Calculated properties

r²SCAN predicts that LaZnGe (P-6m2, No. 187) has a CIELAB lightness L* of 69, an a* coordinate in CIELAB color space of 0.00, a yellowness (b*) of -5 and a CIELAB chroma C* of 5.
r²SCAN predicts that antiperovskite Ca3GeN has a shortest Ca–N bond length of 2.40 Å and a shortest Ca–Ge bond length of 3.39 Å.
r2SCAN+U predicts that MnAlW2O8 (Pc, No. 7) has a volume per atom of 10.7 Å³/atom.
r²SCAN gives Pt5Cu6 (P1, No. 1) a N(EF) of 0.58 per eV per atom.
r²SCAN gives Nb5Mo4Rh (P4/mmm, No. 123) an elastic tensor component C11 of 374 GPa, an elastic tensor component C12 of 166 GPa, an elastic tensor component C13 of 141 GPa, an elastic tensor component C33 of 388 GPa, an elastic tensor component C44 of 54.4 GPa and an elastic tensor component C66 of 61.1 GPa.
r²SCAN predicts that CaCrNb2N4 (Cmcm, No. 63) has a magnetization M of 0.00 μB/atom.
r²SCAN gives La6CoPd2 (P21/c, No. 14) a number of 4d electrons per palladium atom in filled states of 9.2 and a palladium 4d band centre (filled states only, Fermi level at zero) of -3.49 eV.
r²SCAN predicts that β-Gd2B4O9 has a heat of formation of -3.07 eV/atom.